- monoclinic MgBaB2O5 (space group C2), biaxially strained by +1% in the (100) plane: HSE12s (remark: without LO-TO splitting) ω_max(Γ) 1421 cm^-1
- tetragonal MoTiY2O8 (space group I-4): DFT-HSE06 (remark: without LO-TO splitting) ω_max(Γ) 918 cm^-1